{"compound": "HfO2 + 3.12 at.% Gd + 3.12 at.% Ta (cation basis), orthorhombic Pbca, antipolar", "system": "stress-free, one quasi-random Hf30GdTaO64 cell", "method": "r2SCAN+rVV10", "unit-cell volume per cation site [Å^3]": 33.02}
{"compound": "layered hexagonal phase of AlN with a scandium cation fraction of 50%, constrained to stay flat", "system": "clamped to the wurtzite phase's (0001) plane at +1% biaxial strain, one quasi-random Al24Sc24N48 cell", "method": "r2SCAN+rVV10", "unit-cell volume per cation site [Å^3]": 22.37, "ratio of lattice constants c/a": 1.293, "mean of the two in-plane normal stresses (positive in tension) [GPa]": -9.8}
{"compound": "polar Pca2₁ Hf0.5Zr0.5O2 with anion-site N at 3.12% and charge-compensating O vacancies at 1.56% of the O sites", "system": "stress-free, one quasi-random Hf16Zr16O61N2 cell, uniform polarization reversal with oxygen crossing the cation planes, through Pbcm", "method": "r2SCAN+rVV10", "volume per cation site at the transition state [Å^3]": 32.96, "calculated energy gap (at the transition state) [eV]": 3.1}
{"compound": "Zn0.67Mg0.33O, layered hexagonal, buckling suppressed by constraint, Ge dopant on 2.08% and compensating V_cation on 2.08% of cation sites", "system": "stress-free, one quasi-random Zn30Mg16GeO48 cell", "method": "r2SCAN+rVV10", "unit-cell volume per cation site [Å^3]": 22.15, "ratio of lattice constants c/a": 1.259}
{"compound": "non-polar orthorhombic (Pbcn) HfO2 with Zr on 75% of the cation sites, with the dopants filling adjacent cation planes in turn, normal to the polar phase's a axis", "system": "stress-free, Zr24Hf8O64 cell", "method": "r2SCAN+rVV10", "unit-cell volume per cation site [Å^3]": 36.77}
{"compound": "scandium-doped wurtzite AlN (41.7% of cation sites)", "system": "(0001) film at +1% biaxial strain, one quasi-random Al28Sc20N48 cell", "method": "r2SCAN+rVV10", "unit-cell volume per cation site [Å^3]": 23.63, "ratio of lattice constants c/a": 1.463, "average internal cell parameter u, in units of c": 0.4090, "mean of the two in-plane normal stresses (positive in tension) [GPa]": 2.0}
{"compound": "tetragonal (P42/nmc) ZrO2 with Sr on 3.12% of the cation sites and compensating vacancies on 1.56% of the O sites", "system": "clamped to the polar phase's (111) plane at 0% biaxial strain, in its own lowest orientation, one quasi-random Zr31SrO63 cell", "method": "r2SCAN+rVV10", "unit-cell volume per cation site [Å^3]": 33.93, "mean of the two in-plane normal stresses (positive in tension) [GPa]": 0.7}
{"compound": "P42/nmc-phase Hf0.5Zr0.5O2 whose cation sites are 12.5% Tb and whose O sites are 3.12% vacant, the vacancies compensating the dopant", "system": "stress-free, one quasi-random Hf14Zr14Tb4O62 cell", "method": "r2SCAN+rVV10", "remark": "the tetragonal cell is distorted, and is tetragonal only on average; nearer to cubic than to tetragonal", "unit-cell volume per cation site [Å^3]": 33.74}
{"compound": "wurtzite GaN with Mg on 12.5% of the cation sites and compensating vacancies on 4.17% of the N sites", "system": "stress-free, one quasi-random Ga42Mg6N46 cell", "method": "r2SCAN+rVV10", "unit-cell volume per cation site [Å^3]": 23.23, "ratio of lattice constants c/a": 1.621, "average internal cell parameter u, in units of c": 0.3796}
{"compound": "polar Pca2₁ phase of Hf0.5Zr0.5O2 with 6.25 cat.% Ce", "system": "clamped to the polar phase's (111) plane at -2% biaxial strain, in its own lowest orientation, one quasi-random Hf15Zr15Ce2O64 cell", "method": "r2SCAN+rVV10", "unit-cell volume per cation site [Å^3]": 33.26, "mean of the two in-plane normal stresses (positive in tension) [GPa]": -8.0}
{"compound": "Gd–Ti co-doped polar o-phase HfO2 (Pca2_1) with Gd on 12.5% and Ti on 6.25% of cation sites, compensated by vacancies on 3.12% of O sites", "system": "stress-free, one quasi-random Hf26Gd4Ti2O62 cell", "method": "r2SCAN+rVV10", "remark": "the polar phase is strongly distorted", "unit-cell volume per cation site [Å^3]": 33.68, "avg. polar displacement of anions vs. ideal fluorite lattice sites [Å]": 0.215}
{"compound": "gadolinium-doped ZrO2, antipolar orthorhombic phase (Pbca), 6.25% of cation sites doped, 1.56% of oxygen sites vacant as compensation", "system": "clamped to the polar phase's (111) plane at +1% biaxial strain, in its own lowest orientation, one quasi-random Zr30Gd2O63 cell", "method": "r2SCAN+rVV10", "unit-cell volume per cation site [Å^3]": 34.53, "mean of the two in-plane normal stresses (positive in tension) [GPa]": 3.9}
{"compound": "polar orthorhombic (Pca21) Hf0.25Zr0.75O2 with Ba on 6.25% of the cation sites and compensating vacancies on 3.12% of the O sites", "system": "stress-free, one quasi-random Zr23Hf7Ba2O62 cell", "method": "r2SCAN+rVV10", "unit-cell volume per cation site [Å^3]": 34.36, "avg. polar displacement of anions vs. ideal fluorite lattice sites [Å]": 0.297}
{"compound": "zinc blende GaN co-doped with 12.5% Li and 12.5% Nb on the cation sites", "system": "stress-free, one quasi-random Ga36Li6Nb6N48 cell", "method": "r2SCAN+rVV10", "unit-cell volume per cation site [Å^3]": 23.38}
{"compound": "gallium-doped wurtzite Al0.75Sc0.25N (16.7% of cation sites)", "system": "(0001) film at +1% biaxial strain, one quasi-random Al28Sc12Ga8N48 cell", "method": "r2SCAN+rVV10", "unit-cell volume per cation site [Å^3]": 23.01, "ratio of lattice constants c/a": 1.534, "average internal cell parameter u, in units of c": 0.3929, "mean of the two in-plane normal stresses (positive in tension) [GPa]": 3.3}
{"compound": "layered hexagonal (held flat) Al0.75Sc0.25N with Zn on 8.33% of the cation sites and O on 8.33% of the anion sites", "system": "stress-free, one quasi-random Al32Sc12Zn4N44O4 cell", "method": "r2SCAN+rVV10", "unit-cell volume per cation site [Å^3]": 21.45, "ratio of lattice constants c/a": 1.262}